- Ti2Te3 (No. 148): optB86b-vdW N(E) within ~0.2 eV of E_F 0.689 states/eV per atom
- MoMn3Se4 (No. 215): PBEsol (remark: doubtful) N(E) within ~0.2 eV of E_F 0.735 states/eV per atom, spin polarisation in the vicinity of the Fermi level 46.38 %, maximum spin magnetic moment on a single atom 3.203 Bohr magnetons
- Ni5GaP (No. 123), (100) biaxial strain, ε = -1.6%: r2SCAN+rVV10 N(E) within ~0.2 eV of E_F 0.163 states/eV per atom, strain-induced change in total energy 6.193 meV per atom, average in-plane normal stress (+ tensile, − compressive) -5.737 GPa
- Ni7Cu2 (P-62m): PBEsol+SOC N(E) within ~0.2 eV of E_F 1.671 states/eV per atom, maximum spin magnetic moment on a single atom 0.649 Bohr magnetons, maximum magnitude of the site-projected orbital moment 0.056 Bohr magnetons
- Ta3Cr5 (No. 65), uniaxial [010] strain of +3%: r²SCAN N(E) within ~0.2 eV of E_F 0.679 states/eV per atom, strain-induced change in total energy 6.458 meV per atom, axial stress under uniaxial loading (tensile positive) 5.425 GPa
- Y3CoAl3Si2 (No. 189), applied [0001]–[1-100] shear of +4.5%: r2SCAN+rVV10 N(E) within ~0.2 eV of E_F 0.266 states/eV per atom, strain-induced change in total energy 12.78 meV per atom, stress in shear 4.874 GPa
- MnNiSn (No. 216): LDA N(E) within ~0.2 eV of E_F 0.497 states/eV per atom, mean magnitude of the group velocity on the Fermi surface 4.825 10⁵ m/s, spin polarisation in the vicinity of the Fermi level 36.66 %, maximum spin magnetic moment on a single atom 3.019 Bohr magnetons
- Ti4RuAu (No. 123): LAK N(E) within ~0.2 eV of E_F 0.537 states/eV per atom
- ZrTiSe4 (No. 10), uniaxial [010] strain of -3%: r2SCAN+D3(BJ) N(E) within ~0.2 eV of E_F 0.123 states/eV per atom, strain-induced change in total energy 7.686 meV per atom, axial stress under uniaxial loading (tensile positive) -3.450 GPa
- Ti2MoGe6 (No. 21): r²SCAN N(E) within ~0.2 eV of E_F 0.311 states/eV per atom, Hill-averaged shear modulus G_H 111.5 GPa, Hill-averaged Young's modulus 264.9 GPa, polycrystalline Poisson's ratio ν (Hill average) 0.188, v_L (polycrystal) 6.227 km/s, S-wave velocity of the polycrystalline material 3.860 km/s
- Heusler MnCo2Si (Fm-3m), -1.2% biaxial strain in the (001) plane: LDA N(E) within ~0.2 eV of E_F 0.419 states/eV per atom, mean magnitude of the group velocity on the Fermi surface 4.011 10⁵ m/s, spin polarisation in the vicinity of the Fermi level 36.58 %, maximum spin magnetic moment on a single atom 2.835 Bohr magnetons, strain-induced change in total energy 3.417 meV per atom, average in-plane normal stress (+ tensile, − compressive) -4.101 GPa [expt.: unstrained MnCo2Si (Heusler, Fm-3m): ordered moment = 3.57 μB (for Mn)]
- V3Co4Si (No. 47): PBEsol N(E) within ~0.2 eV of E_F 1.038 states/eV per atom, spin polarisation in the vicinity of the Fermi level 48.26 %, maximum spin magnetic moment on a single atom 1.351 Bohr magnetons
- SrIr2Si2 (No. 139), uniaxial [100] strain of -1.5%: TASK N(E) within ~0.2 eV of E_F 0.223 states/eV per atom
- Pt3Ag5 (Cmmm): PBEsol (remark: doubtful) N(E) within ~0.2 eV of E_F 0.414 states/eV per atom
- HfZr2Rh3 (No. 71), (001) biaxial strain, ε = -0.5%: PBEsol N(E) within ~0.2 eV of E_F 0.451 states/eV per atom, strain-induced change in total energy 0.861 meV per atom, average in-plane normal stress (+ tensile, − compressive) -1.511 GPa
- NbCo4Al3 (No. 139), (001) biaxial strain, ε = +1%: r²SCAN N(E) within ~0.2 eV of E_F 0.307 states/eV per atom, spin polarisation in the vicinity of the Fermi level 45.99 %, maximum spin magnetic moment on a single atom 0.766 Bohr magnetons, strain-induced change in total energy 2.411 meV per atom, average in-plane normal stress (+ tensile, − compressive) 3.303 GPa
- Cs2RuCl5Br (No. 107), uniaxial [100] strain of -0.75%: AM05 N(E) within ~0.2 eV of E_F 0.765 states/eV per atom, spin polarisation in the vicinity of the Fermi level -99.98 %, maximum spin magnetic moment on a single atom 1.410 Bohr magnetons
- WNi7 (Fm-3m): PBEsol+SOC N(E) within ~0.2 eV of E_F 1.139 states/eV per atom, maximum spin magnetic moment on a single atom 0.269 Bohr magnetons, maximum magnitude of the site-projected orbital moment 0.033 Bohr magnetons
- Ba2IrN6 (Fm-3m), on the lattice of Ba2IrO6: PBEsol N(E) within ~0.2 eV of E_F 1.111 states/eV per atom
- CaCoNiGe2 (No. 119): r²SCAN N(E) within ~0.2 eV of E_F 0.442 states/eV per atom, spin polarisation in the vicinity of the Fermi level 16.35 %, maximum spin magnetic moment on a single atom 1.076 Bohr magnetons, μ_orb of the most magnetic element 0.047 Bohr magnetons
- Pb2SnZnTe4 (No. 123): rSCAN N(E) within ~0.2 eV of E_F 0.150 states/eV per atom
- PtGa (No. 221): PBEsol N(E) within ~0.2 eV of E_F 0.408 states/eV per atom, mean magnitude of the group velocity on the Fermi surface 7.830 10⁵ m/s
- Bi3Se4 (R-3m), -1% biaxial strain in the (0001) plane: r2SCAN+D3(BJ) N(E) within ~0.2 eV of E_F 0.393 states/eV per atom, strain-induced change in total energy 1.461 meV per atom, average in-plane normal stress (+ tensile, − compressive) -0.748 GPa
- Zr3S2Se2Te2 (No. 164), (0001) biaxial strain, ε = +1%: LDA N(E) within ~0.2 eV of E_F 0.208 states/eV per atom